Calculated properties

At the r²SCAN+rVV10 level, 6-atom Mg nucleus on H-terminated Si(111) (1 H per top Si) (most favorable lying-down configuration) shows a minimum intra-cluster Mg-Mg bond length of 3.06 Å, a d$_{min}$ to surface H of 2.39 Å, a net atomic charge summed over the cluster, Bader method of 1.02 e, a total Hirshfeld spin moment of the cluster of 0.0 μ_B and an adhesion energy relative to the free cluster frozen in its supported geometry (positive = bound) of 1.38 eV.
According to r²SCAN+rVV10, Mg_6 on single-layer WSe$_2$ (most favorable lying-down configuration) has a minimum intra-cluster Mg-Mg bond length of 3.12 Å, a d$_{min}$ to surface Se of 2.96 Å, a total Hirshfeld spin moment of the cluster of 0.0 μ_B and an adhesion energy relative to the free cluster frozen in its supported geometry (positive = bound) of 2.54 eV.
At the PBEsol level, magnesium cluster (n = 3) on a bare TaN(100) substrate in the distorted cubic phase (energetically preferred 3D or upright adsorption geometry) (remark: a soft, vacancy-free slab, unlike the real crystal) shows a minimum intra-cluster Mg-Mg bond length of 3.09 Å, a d$_{min}$ to surface N of 2.17 Å, a total Hirshfeld spin moment of the cluster of 0.0 μ_B and an adhesion energy relative to the free cluster frozen in its supported geometry (positive = bound) of 2.89 eV.
At the PBEsol level, Mg_4 cluster on the clean Ti-terminated TiN(111) surface (most favorable lying-down configuration) (remark: the slab's magnetism may be an artefact) shows a minimum intra-cluster Mg-Mg bond length of 3.16 Å, a d$_{min}$ to surface Ti of 2.83 Å, a total Hirshfeld spin moment of the cluster of 0.0 μ_B and an adhesion energy relative to the free cluster frozen in its supported geometry (positive = bound) of 7.85 eV.